PBEsol (partly with r2SCAN force constants) + T-matrix and Boltzmann transport predicts that a substitutional Er impurity at the C site in 4H-carborundum (4H, C(k) site, q = +3, off-center Er (vacancy-interstitial-like), no phonon-carrier scattering, n_def = 1×10²⁰ cm⁻³, orientational average) (remark: the same calculation in r2SCAN missed its lab check on dopants that give free carriers; the defect's scattering is probably a little low; from a small supercell, whose images affect the defect strongly; sensitive to a small gap between the defect's levels) has a relative lowering of the 300 K lattice thermal conductivity of 80 % and an increase in thermal resistivity at room temperature of 9.5 m K/kW.